{"compound": "calcium ruthenium silicide CaRuSi2", "space_group": "No. 11", "method": "r2SCAN meta-GGA", "permittivity at 633 nm (ε1)": 4.1, "permittivity at 633 nm (ε2)": 12}
{"compound": "Ti6Ge2As", "space_group": "No. 189", "method": "r2SCAN meta-GGA", "permittivity at 633 nm (ε1)": -6.3, "permittivity at 633 nm (ε2)": 17}
{"compound": "W5NiIr6 intermetallic", "space_group": "No. 71", "method": "r2SCAN meta-GGA", "permittivity at 633 nm (ε1)": -0.75, "permittivity at 633 nm (ε2)": 36}
{"compound": "Ba2Au4ZnGa3 intermetallic", "space_group": "No. 115", "method": "r2SCAN meta-GGA", "permittivity at 633 nm (ε1)": -11, "permittivity at 633 nm (ε2)": 23}
{"compound": "Y2ScCu3Ga4 intermetallic", "space_group": "No. 115", "method": "r2SCAN meta-GGA", "permittivity at 633 nm (ε1)": -7.0, "permittivity at 633 nm (ε2)": 20}
{"compound": "Ba2InSn3 intermetallic", "space_group": "No. 8", "method": "r2SCAN meta-GGA", "permittivity at 633 nm (ε1)": 10, "permittivity at 633 nm (ε2)": 15}
{"compound": "strontium nickel copper antimonide Sr2Ni3CuSb4", "space_group": "No. 115", "method": "r2SCAN meta-GGA", "permittivity at 633 nm (ε1)": -1.1, "permittivity at 633 nm (ε2)": 6.4}
{"compound": "ordered Sc2In0.5Ga0.5C", "space_group": "No. 187", "method": "r2SCAN meta-GGA", "permittivity at 633 nm (ε1)": -0.46, "permittivity at 633 nm (ε2)": 13}
{"compound": "Ti4Ni5Cu intermetallic", "space_group": "No. 123", "method": "r2SCAN meta-GGA", "permittivity at 633 nm (ε1)": 5.5, "permittivity at 633 nm (ε2)": 15}
{"compound": "MgPt7Sb2P2", "space_group": "No. 139", "method": "r2SCAN meta-GGA", "permittivity at 633 nm (ε1)": 1.7, "permittivity at 633 nm (ε2)": 32}
{"compound": "Y5RuPd4 intermetallic", "space_group": "No. 123", "method": "r2SCAN meta-GGA", "permittivity at 633 nm (ε1)": -5.8, "permittivity at 633 nm (ε2)": 11}
{"compound": "SrY3Ag4 intermetallic", "space_group": "No. 123", "method": "r2SCAN meta-GGA", "permittivity at 633 nm (ε1)": -2.5, "permittivity at 633 nm (ε2)": 5.2}
{"compound": "VCoNi2", "space_group": "P4/mmm", "method": "r2SCAN meta-GGA", "permittivity at 633 nm (ε1)": -5.6, "permittivity at 633 nm (ε2)": 45}
{"compound": "V8Mn", "space_group": "I4/mmm", "method": "r2SCAN meta-GGA", "permittivity at 633 nm (ε1)": 1.0, "permittivity at 633 nm (ε2)": 27}
{"compound": "Ti2Zn3In3 intermetallic", "space_group": "No. 47", "method": "r2SCAN meta-GGA", "permittivity at 633 nm (ε1)": 6.2, "permittivity at 633 nm (ε2)": 23}
{"compound": "Ba3SnSb2O9", "space_group": "P-3m1", "method": "r2SCAN meta-GGA", "permittivity at 633 nm (ε1)": 0.53, "permittivity at 633 nm (ε2)": 1.5}
{"compound": "NbFeSn intermetallic", "space_group": "No. 216", "method": "r2SCAN meta-GGA", "permittivity at 633 nm (ε1)": 15, "permittivity at 633 nm (ε2)": 21}
{"compound": "Ba2CuAl7 intermetallic", "space_group": "No. 115", "method": "r2SCAN meta-GGA", "permittivity at 633 nm (ε1)": 0.68, "permittivity at 633 nm (ε2)": 29}
{"compound": "NiPdGaAl", "space_group": "P4mm", "method": "r2SCAN meta-GGA", "permittivity at 633 nm (ε1)": -1.7, "permittivity at 633 nm (ε2)": 7.1}
{"compound": "silver tantalum niobium sulfide AgTaNbS4", "space_group": "No. 156", "method": "r2SCAN+rVV10", "permittivity at 633 nm (ε1)": 11, "permittivity at 633 nm (ε2)": 4.2}
{"compound": "scandium zinc phosphide Sc2ZnP", "space_group": "No. 38", "method": "r2SCAN meta-GGA", "permittivity at 633 nm (ε1)": 3.8, "permittivity at 633 nm (ε2)": 8.9}
{"compound": "barium zinc platinum oxide Ba2ZnPtO6", "space_group": "No. 225", "method": "r2SCAN meta-GGA", "permittivity at 633 nm (ε1)": 0.90, "permittivity at 633 nm (ε2)": 4.3}
{"compound": "Nb4Ru5Al intermetallic", "space_group": "No. 123", "method": "r2SCAN meta-GGA", "permittivity at 633 nm (ε1)": 15, "permittivity at 633 nm (ε2)": 28}
{"compound": "yttrium bismuth telluride Y4BiTe3", "space_group": "No. 65", "method": "r2SCAN+rVV10", "permittivity at 633 nm (ε1)": 3.1, "permittivity at 633 nm (ε2)": 3.7}